Calculated properties

bare Rh(111), surface Rh atom (bonded to 9 Rh, and to Cl and W of the adsorbate; 0.1 Å above the adsorbate-free surface's top heavy atom; one of 2 alike) beside the adsorbed product of the step WCl5 → WCl4* + Cl*, coverage 1.01 per nm² by PBEsol ΔSCF on r2SCAN+rVV10 geometries (remark: its lab check passed, but had no case like this; the product may have lower forms) → core-level Rh 3d5/2 binding energy (from the Fermi level, calibrated to one measured line) 306.99 eV, core-level Rh 3d5/2 binding-energy shift (relative to the substrate's own line) -0.23 eV